## PdPt3Al3Ge in No. 1
MACE-MPA-0 (machine-learned potential) results
vt (polycrystal): 2.055 km/s
Debye temperature ΘD from the average sound velocity: 280.0 K

## Ba2SiGeO6 in P21
rigid-ion Morse (force field) results
vt (polycrystal): 2.024 km/s
Debye temperature ΘD from the average sound velocity: 260.8 K

## Y2ScNbO7 in No. 8
PBE results
vt (polycrystal): 2.943 km/s
Debye temperature ΘD from the average sound velocity: 390.7 K

## Hf6Al2CN in No. 12
PET-OMAD-S (machine-learned potential) results
vt (polycrystal): 2.658 km/s
Debye temperature ΘD from the average sound velocity: 343.6 K

## Sr7Mg in No. 187
PET-OMat-S (machine-learned potential) results
vt (polycrystal): 1.339 km/s
Debye temperature ΘD from the average sound velocity: 121.3 K

## Ca3Ag3As2P in No. 174
PBEsol results
vt (polycrystal): 2.773 km/s
Debye temperature ΘD from the average sound velocity: 337.0 K

## TiWV2Ge8 in C222
MACE-MPA-0 (machine-learned potential) results
vt (polycrystal): 3.503 km/s
Debye temperature ΘD from the average sound velocity: 466.5 K

## Y4TiNi3O12 in No. 2
SevenNet-0 (machine-learned potential) results
vt (polycrystal): 3.096 km/s
Debye temperature ΘD from the average sound velocity: 460.5 K